First-principles data

compound, space group, functional, result
Na2TlScBr6, R3, r²SCAN+rVV10, electron eff. mass (ab plane) 5.4 m_e; effective mass of electrons along the crystallographic c axis 4.3 m_e
Ge1 Na2 O6 Te1, P-31c, r²SCAN, electron eff. mass (ab plane) 0.41 m_e; effective mass of electrons along the crystallographic c axis 0.70 m_e
Cl6 Li2 Mg1 Pb1, R3, r²SCAN, electron eff. mass (ab plane) 0.94 m_e; effective mass of electrons along the crystallographic c axis 2.6 m_e
Br1 Ca1 Cs1 I2, P4/mmm, r²SCAN+rVV10, electron eff. mass (ab plane) 0.42 m_e; effective mass of electrons along the crystallographic c axis 2.7 m_e
Ca1 N4 Si2 Zn1, I-4, r²SCAN, electron eff. mass (ab plane) 0.35 m_e; effective mass of electrons along the crystallographic c axis 0.41 m_e
Bi6O7Cl3F, Pnma, r²SCAN, electron mass parallel to the b-axis 0.42 m_e; me* along a 1.0 m_e; effective mass of electrons along the crystallographic c axis 5.9 m_e
N2 Na1 V1, I-42d, r²SCAN, electron eff. mass (ab plane) 1.4 m_e; effective mass of electrons along the crystallographic c axis 0.80 m_e
Br4 Cs2 F2 Nb1, C2/m, r²SCAN+rVV10, electron mass parallel to the b-axis 16 m_e; me* along a 20 m_e
Cs1 Rb1 S1 Se2 Sn1, C2/m, r²SCAN+rVV10, electron m* at 11° relative to [10−1] 0.41 m_e; electron mass parallel to the b-axis 0.50 m_e; electron m* at 12° relative to [101] 0.70 m_e
Ga4 O8 Si1, C2/m, r²SCAN, electron mass parallel to the b-axis 0.30 m_e; electron effective mass at 17° from the c axis 0.31 m_e; me* at 17° from the (100) plane normal 0.37 m_e
Ca2 F5 O2, Cmmm, r²SCAN, me* along a 1.9 m_e
Cs1 O4 Sr1 Ta1, P2₁/m, r²SCAN, electron mass parallel to the b-axis 0.49 m_e; me* at 11° from the (100) plane normal 0.50 m_e; electron effective mass at 11° from the c axis 0.67 m_e